First-principles data

Q: What does r²SCAN+rVV10 give for the reaction [C4H9S]* + WOCl4 → Cl* + [C4H9S]WOCl3* at a full inhibitor layer of butanethiol (bound by BuSH → C4H9S* + ½ H2; 5.6 per nm²), less one molecule per cell, on pristine (100) surface of TiN (in-plane cell area 1.78 nm²) (remark: other bonds change too; the reference layer relaxed to a lower form)?
A: The Bader charge of the reacting Ti atom at the transition state is 1.96 e, the Bader charge of the reacting S atom at the transition state is -0.48 e, the Bader charge of the reacting W atom at the transition state is 2.06 e and the Bader charge of the reacting Cl atom at the transition state is -0.65 e.